Simulation summary

Calculations on In2Ga2PSb3 (space group R-3m, No. 166) with DFT-PBEsol (remark: doubtful) yield a density of states N(E) averaged over approximately EF ± 0.2 eV of 0.495 states/eV per atom.
With SCAN, we obtain for GaAl4PAs4 (space group Imm2, No. 44) (remark: doubtful: it includes the strain energy of another functional's geometry) an enthalpy of formation of -0.58 eV/atom.
With PET-OMAD-S (machine-learned potential), we obtain for Sc2Y2GaN5 (space group R-3m) an enthalpy of formation of -1.55 eV/atom.
With r2SCAN-L, we obtain for rock-salt InAs (space group Fm-3m) a density of states N(E) averaged over approximately EF ± 0.2 eV of 0.593 states/eV per atom and a Fermi-surface average of vF of 7.380 10⁵ m/s.